[r²SCAN] Al4ZnCo5 (P4/mmm, No. 123): ΔEf = -0.41 eV/atom
[HSE06] CmSI (R-3m): calculated band gap Eg = 3.38 eV
[r²SCAN] TiPuO5 (C2/m, No. 12): shortest Pu–O bond length = 1.82 Å, shortest Ti–O bond length = 1.85 Å
[r2SCAN+U] VNbO4 (I41md, No. 109): average Bader charge of Nb = 2.90 e, average Bader charge of V = 2.00 e, average Bader charge of O = -1.23 e
[r²SCAN] ordered Sr0.5Ca0.5Ga2 (Imm2, No. 44): DOS at the Fermi level = 0.17 per eV per atom
[r2SCAN+rVV10] Tl2NaKCl8 (I-4, No. 82): average volume per atom = 27.6 A^3/atom
[r2SCAN shifted to the HSE06 gap] NbAlBa4O8 (Cmmm, No. 65): long-wavelength refractive index = 2.02, high-frequency dielectric constant ε∞ = 4.09, refractive index at 589 nm = 2.07, long-wavelength birefringence = 0.010, double refraction for 589 nm light = 0.015, constringence = 30
[r²SCAN] Ir6SrSi4 (P-6m2, No. 187): bulk modulus B = 240 GPa